Calculated properties

## BaGaSn₄ (space group P3m1, No. 156)
rVV10 results
remark: doubtful: it includes the strain energy of another functional's geometry
mixing energy relative to BaSn₅ and BaGa₅ in the P6/mmm structure: 21.62 meV per atom